First-principles data

Compound, Space group, System, expt., Theory, Remark, Result
MgGeAs2, R-3m, -, -, DFT-r2SCAN, -, density of states within about 0.2 eV of the Fermi level 0.509 states/eV per atom; mean Fermi velocity 6.176 10⁵ m/s
cubic CsMnF3, Pm-3m, -, -, DFT-PBEsol, -, bulk modulus 69 GPa
WV3O8, Cmmm, on the lattice of Nb3WO8, -, LAK, -, calculated band gap 0.0 eV
AlBP2, C2/m, -, -, PET-MAD-S 1.6 (machine-learned potential), -, volume 15 Å³ per atom
Sn2MgCdO6, R3, -, -, DFT-PBE, -, hole mass (harmonic mean over directions) 2.360 m_e
α-quartz GeO2, -, -, "band gap = 6.6 eV (hexagonal, quartz type)", r2SCANh, -, calculated smallest direct gap 5.073 eV
CsRbPtI6, F-43m, -0.8% biaxial strain in the (111) plane, -, HSE06@PBE, -, calculated band gap 1.2 eV
In5PAs4, I-4, -, -, SevenNet-0 (machine-learned potential), -, shear modulus (Hill average) 18.37 GPa; Young's modulus (Hill average) 48.39 GPa; elastic constant C11 66.23 GPa; elastic constant C12 31.84 GPa; elastic constant C13 34.07 GPa; elastic constant C33 64.13 GPa
AlTa, P4/mmm, -, -, DFT-PBE, doubtful: it includes the strain energy of another functional's geometry, energy relative to the C2/m structure -106.5 meV/atom
HfPbO2S, P4/mmm, at 15 GPa, -, rev-vdW-DF2, -, volume 16 Å³ per atom
VO2, I4/mmm, -, -, DFT (LDA), -, net magnetic moment 0.2 μB per atom
Ga2Al3, C2/m, -2.4% biaxial strain in the (001) plane, -, PET-MAD-S 1.6 (machine-learned potential), -, volume 16 Å³ per atom
MoWO6, P21/m, at 4 GPa, -, DFT-PBE, doubtful, shortest distance from O to its first shell of neighbours 1.716 Å
WSSe, P-6m2, -, -, rev-vdW-DF2, -, bulk modulus 55 GPa
Nb2TaC3, P-6m2, -, -, DFT-r2SCAN, -, density of states within about 0.4 eV of the Fermi level 0.407 states/eV per atom
AlYScN3, I4mm, -, -, PET-MAD-S 1.6+D3(BJ) (machine-learned potential), -, formation energy -1.7 eV per atom